Calculated properties

formula & symmetry & functional & direct optical absorption coefficient α at λ = 589 nm [per μm] & ideal solar cell efficiency for a 0.5 μm thick absorber with direct absorption only [%] \\
\hline
K2YUSe4 & P2/m & r²SCAN+rVV10 shifted to the HSE06 gap & 4.3 & 25.7 \\